Calculated properties

Zn$_{5}$S$_{3}$Te$_{2}$ (#5) | PBE | theoretical band gap: 1.6 eV